Calculated properties

Crystal  Case  Theory  Remark  Result
amorphous In-Zn-O with In:Zn = 1:1  In atom (bonded to 6 O; 2.57 Å from the defect) at interstitial H (charge +1; as a hydroxyl; nearest metals Zn at 2.2 Å, In at 2.6 Å, In at 2.7 Å, In at 2.7 Å and In at 2.9 Å)  HSE06 on r2SCAN geometries  such values missed their lab check, which had only other elements; a learned potential made the glass; the sign means little, as η is near 1  quadrupole coupling C_Q of ¹¹⁵In -236 MHz
non-crystalline In–Ga–Zn oxide with [In]:[Ga]:[Zn] = 3:2:1  In atom (bonded to 6 O; 3.00 Å from the defect) at interstitial H (charge -1; as H on metal; nearest metals Zn at 1.8 Å, In at 1.9 Å, Ga at 2.6 Å, Ga at 3.0 Å and In at 3.0 Å)  HSE06 on r2SCAN geometries  such values missed their lab check, which had only other elements; a learned potential made the glass; usually not the lowest form at this charge  quadrupole coupling C_Q of ¹¹⁵In -146 MHz
amorphous In-Zn-O with In:Zn = 5:1  In atom (bonded to 4 O and 1 H; to 5 O without the defect; 2.10 Å from the defect) at an O vacancy holding one H (charge +1; as H on metal; the missing O was bonded to 4 In; nearest metals In at 2.1 Å, In at 2.2 Å, In at 2.2 Å, In at 2.4 Å and In at 3.8 Å)  HSE06 on r2SCAN geometries  such values missed their lab check, which had only other elements; a learned potential made the glass; includes a lasting rearrangement of the glass  quadrupole coupling C_Q of ¹¹⁵In 217 MHz
amorphous In-Ga-O with In:Ga = 2:1  In atom (bonded to 5 O at 2.09 to 2.21 Å), defect-free, quenched sample 3  LAK on r2SCAN geometries  such values missed their lab check, which had only other elements; a learned potential made the glass  quadrupole coupling C_Q of ¹¹⁵In 206 MHz
amorphous In2O3  In atom (with a share of the trapped electrons; neighbours O at 2.07, 2.07, 2.23 and 2.47 Å; nearest metal In at 2.84 Å; 1.63 Å from the defect) at an O vacancy with one H 2.1 Å away (charge -1; as H on metal; the missing O was bonded to 3 In; the metals nearest to the vacant site are In at 1.6 Å, In at 1.8 Å, In at 2.1 Å, In at 3.6 Å and In at 3.8 Å)  HSE06 on r2SCAN geometries  such values missed their lab check, which had only other elements; a learned potential made the glass; it may ionize in a larger cell; metals trap two of the electrons, and in HSE06 such forms are almost never as stable as charge +1  quadrupole coupling C_Q of ¹¹⁵In 265 MHz; field-gradient asymmetry η 0.46
non-crystalline In–Ga–Zn oxide with [In]:[Ga]:[Zn] = 5:1:6  In atom (bonded to 5 O at 2.07 to 2.28 Å), defect-free, quenched sample 6  LAK on r2SCAN geometries  such values missed their lab check, which had only other elements; a learned potential made the glass  quadrupole coupling C_Q of ¹¹⁵In 280 MHz
amorphous In-Zn oxide (In:Zn = 1:2)  In atom (bonded to 5 O at 2.08 to 2.29 Å), defect-free, quenched sample 7  LAK on r2SCAN geometries  such values missed their lab check, which had only other elements; a learned potential made the glass  quadrupole coupling C_Q of ¹¹⁵In 340 MHz
amorphous In-Zn-O with In:Zn = 2:1  In atom (bonded to 5 O; to 6 O without the defect; 2.06 Å from the defect) at an O vacancy (charge 0; the missing O was bonded to 3 In; nearest metals In at 1.6 Å, In at 2.0 Å, In at 2.1 Å, Zn at 3.6 Å and Zn at 3.6 Å)  DFT (r2SCAN)  such values missed their lab check, which had only other elements; a learned potential made the glass  quadrupole coupling C_Q of ¹¹⁵In -191 MHz; field-gradient asymmetry η 0.73
non-crystalline In–Ga–Zn oxide with [In]:[Ga]:[Zn] = 2:1:2  In atom (bonded to 6 O at 2.10 to 2.27 Å), defect-free, quenched sample 5  r2SCAN with semicore states  such values missed their lab check, which had only other elements; a learned potential made the glass  quadrupole coupling C_Q of ¹¹⁵In 184 MHz
non-crystalline In–Ga–Zn oxide with [In]:[Ga]:[Zn] = 2:1:1  In atom (neighbours O at 2.08, 2.13, 2.32, 2.37 and 2.49 Å; H at 1.77 Å; nearest metal In at 3.27 Å; 1.77 Å from the defect) at an O vacancy with one H 2.6 Å away (charge -1; as H on metal; the missing O was bonded to 3 In; the metals nearest to the vacant site are In at 1.7 Å, In at 1.8 Å, In at 2.3 Å, In at 3.1 Å and Ga at 3.4 Å)  DFT (r2SCAN)  such values missed their lab check, which had only other elements; a learned potential made the glass; it may ionize in a larger cell; metals trap two of the electrons, and in HSE06 such forms are almost never as stable as charge +1  quadrupole coupling C_Q of ¹¹⁵In -361 MHz; field-gradient asymmetry η 0.59
amorphous In-Ga-O with In:Ga = 1:5  In atom (bonded to 6 O; 2.67 Å from the defect) at interstitial H (charge -1; as a hydroxyl; nearest metals Ga at 2.2 Å, Ga at 2.4 Å, In at 2.7 Å, In at 3.0 Å and Ga at 3.2 Å)  DFT (r2SCAN)  such values missed their lab check, which had only other elements; a learned potential made the glass; metals trap two of the electrons, and in HSE06 such forms are almost never as stable as charge +1; includes a lasting rearrangement of the glass  quadrupole coupling C_Q of ¹¹⁵In 173 MHz; field-gradient asymmetry η 0.77
amorphous In-Ga-O with In:Ga = 3:1  In atom (bonded to 5 O at 2.10 to 2.19 Å), defect-free, quenched sample 6  r2SCAN with semicore states  such values missed their lab check, which had only other elements; a learned potential made the glass  quadrupole coupling C_Q of ¹¹⁵In 298 MHz
non-crystalline In–Ga–Zn oxide with [In]:[Ga]:[Zn] = 4:1:1  In atom (with a share of the trapped electrons; neighbours O at 2.09, 2.18, 2.19 and 2.43 Å; nearest metal Zn at 2.64 Å; 1.78 Å from the defect) at an O vacancy with one H 3.6 Å away (charge -1; as H on metal; the missing O was bonded to 2 In, 1 Ga and 1 Zn; the metals nearest to the vacant site are Zn at 1.8 Å, In at 1.8 Å, Zn at 2.5 Å, In at 2.7 Å and In at 3.5 Å)  DFT (r2SCAN)  such values missed their lab check, which had only other elements; a learned potential made the glass; it may ionize in a larger cell; metals trap two of the electrons, and in HSE06 such forms are almost never as stable as charge +1  quadrupole coupling C_Q of ¹¹⁵In -258 MHz; field-gradient asymmetry η 0.71
non-crystalline In–Ga–Zn oxide with [In]:[Ga]:[Zn] = 4:2:3  In atom (with a share of the trapped electrons; neighbours O at 2.15, 2.16 and 2.20 Å; nearest metal In at 2.88 Å; 2.01 Å from the defect) at an O vacancy with one H 2.8 Å away (charge -1; as H on metal; the missing O was bonded to 3 In; the metals nearest to the vacant site are In at 1.9 Å, In at 2.0 Å, In at 2.5 Å, In at 3.1 Å and In at 3.2 Å)  HSE06 on r2SCAN geometries  such values missed their lab check, which had only other elements; a learned potential made the glass; metals trap two of the electrons, and in HSE06 such forms are almost never as stable as charge +1; the sign means little, as η is near 1  quadrupole coupling C_Q of ¹¹⁵In -256 MHz; field-gradient asymmetry η 0.90
amorphous In-Ga-O with In:Ga = 1:1  In atom (bonded to 6 O; 2.77 Å from the defect) at interstitial H (charge +1; as a hydroxyl; nearest metals Ga at 2.4 Å, Ga at 2.7 Å, In at 2.8 Å, In at 2.8 Å and In at 2.8 Å)  LAK on r2SCAN geometries  such values missed their lab check, which had only other elements; a learned potential made the glass  quadrupole coupling C_Q of ¹¹⁵In 180 MHz
non-crystalline In–Ga–Zn oxide with [In]:[Ga]:[Zn] = 1:1:2  In atom (bonded to 5 O; 3.81 Å from the defect) at an O vacancy (charge +2; the missing O was bonded to 1 Ga and 3 Zn; nearest metals Zn at 2.1 Å, Zn at 2.3 Å, Ga at 2.9 Å, Zn at 2.9 Å and Zn at 3.4 Å)  DFT (r2SCAN)  such values missed their lab check, which had only other elements; a learned potential made the glass  quadrupole coupling C_Q of ¹¹⁵In 197 MHz; field-gradient asymmetry η 0.78
a-InGaZnO$_{4}$ (cooling rate 3 K/ps)  In atom (bonded to 6 O; to 7 O without the defect; 2.69 Å from the defect) at an O vacancy (charge +2; the missing O was bonded to 2 In and 1 Ga; nearest metals In at 2.0 Å, Ga at 2.1 Å, Ga at 2.5 Å, In at 2.7 Å and Ga at 3.3 Å)  LAK on r2SCAN geometries  such values missed their lab check, which had only other elements; a learned potential made the glass  quadrupole coupling C_Q of ¹¹⁵In -199 MHz
non-crystalline In–Ga–Zn oxide with [In]:[Ga]:[Zn] = 10:1:1  In atom (bonded to 6 O and 1 H; to 6 O without the defect; 1.92 Å from the defect) at interstitial H (charge -1; as H on metal; nearest metals Zn at 1.8 Å, In at 1.9 Å, In at 2.9 Å, In at 3.3 Å and In at 3.4 Å)  LAK on r2SCAN geometries  such values missed their lab check, which had only other elements; a learned potential made the glass; the structure isn't a minimum in HSE06; usually not the lowest form at this charge  quadrupole coupling C_Q of ¹¹⁵In 177 MHz
amorphous In-Ga-O with In:Ga = 1:2  In atom (bonded to 5 O; 2.93 Å from the defect) at interstitial H (charge -1; as a hydroxyl; nearest metals Ga at 2.4 Å, Ga at 2.5 Å, Ga at 2.5 Å, In at 2.9 Å and Ga at 3.2 Å)  HSE06 on r2SCAN geometries  such values missed their lab check, which had only other elements; a learned potential made the glass; metals trap two of the electrons, and in HSE06 such forms are almost never as stable as charge +1  quadrupole coupling C_Q of ¹¹⁵In 375 MHz
non-crystalline In–Ga–Zn oxide with [In]:[Ga]:[Zn] = 1:3:2  In atom (with a share of the trapped electrons; neighbours O at 2.12, 2.15, 2.21 and 2.23 Å; nearest metal In at 2.74 Å; 3.24 Å from the defect) at interstitial H (charge -1; as a hydroxyl; nearest metals Ga at 2.3 Å, Zn at 2.5 Å, Zn at 3.0 Å, In at 3.2 Å and Zn at 3.4 Å)  DFT (r2SCAN)  such values missed their lab check, which had only other elements; a learned potential made the glass; metals trap two of the electrons, and in HSE06 such forms are almost never as stable as charge +1; the sign means little, as η is near 1  quadrupole coupling C_Q of ¹¹⁵In 106 MHz; field-gradient asymmetry η 1
non-crystalline In–Ga–Zn oxide with [In]:[Ga]:[Zn] = 2:3:1  In atom (bonded to 5 O and 1 H; to 6 O without the defect; 2.03 Å from the defect) at an O vacancy holding two H (charge 0; as two H on metals; the missing O was bonded to 1 In, 2 Ga and 1 Zn; nearest metals Ga at 2.0 Å, Ga at 2.2 Å, In at 2.3 Å, Zn at 2.8 Å and Ga at 3.4 Å)  DFT (r2SCAN)  such values missed their lab check, which had only other elements; a learned potential made the glass  quadrupole coupling C_Q of ¹¹⁵In 255 MHz; field-gradient asymmetry η 0.15
non-crystalline In–Ga–Zn oxide with [In]:[Ga]:[Zn] = 3:1:1  In atom (with a share of the trapped electrons; neighbours O at 2.06, 2.14 and 2.15 Å; nearest metal In at 2.80 Å; 5.17 Å from the defect) at interstitial H (charge -1; as a hydroxyl; nearest metals Zn at 2.3 Å, In at 2.4 Å, In at 2.5 Å, In at 3.0 Å and In at 3.2 Å)  LAK on r2SCAN geometries  such values missed their lab check, which had only other elements; a learned potential made the glass; it may ionize in a larger cell; metals trap two of the electrons, and in HSE06 such forms are almost never as stable as charge +1; the sign means little, as η is near 1  quadrupole coupling C_Q of ¹¹⁵In -296 MHz; field-gradient asymmetry η 0.95
non-crystalline In–Ga–Zn oxide with [In]:[Ga]:[Zn] = 2:1:3  In atom (with a share of the trapped electrons; neighbours O at 2.15, 2.22, 2.23 and 2.39 Å; nearest metal Zn at 2.69 Å; 3.71 Å from the defect) at an O vacancy (charge 0; the missing O was bonded to 3 In and 1 Zn; nearest metals In at 2.2 Å, In at 2.3 Å, Zn at 2.4 Å, Zn at 3.2 Å and Zn at 3.2 Å)  DFT (r2SCAN)  such values missed their lab check, which had only other elements; a learned potential made the glass; it may ionize in a larger cell; includes a lasting rearrangement of the glass  quadrupole coupling C_Q of ¹¹⁵In -244 MHz; field-gradient asymmetry η 0.72
non-crystalline In–Ga–Zn oxide with [In]:[Ga]:[Zn] = 1:2:1  In atom (bonded to 6 O; 2.73 Å from the defect) at interstitial H (charge -1; as a hydroxyl; nearest metals Ga at 2.5 Å, In at 2.7 Å, In at 3.0 Å, Ga at 3.1 Å and Zn at 3.1 Å)  DFT (r2SCAN)  such values missed their lab check, which had only other elements; a learned potential made the glass; it may ionize in a larger cell; metals trap two of the electrons, and in HSE06 such forms are almost never as stable as charge +1  quadrupole coupling C_Q of ¹¹⁵In 153 MHz; field-gradient asymmetry η 0.84